DFT results

With B3LYP-D4/C-PCM, we obtain for the second transition state in the aqueous cleavage of the B-O bond of B(OH)2-OSi(OH)3 (a cluster model of borosilicate glass) by H3PO4 (4 further explicit waters, etchant at 1 mol/L, associative path; at this point: H transfer) a B-O distance (bond to the leaving group) of 1.548 Å and a magnitude of the imaginary frequency of 552 cm-1.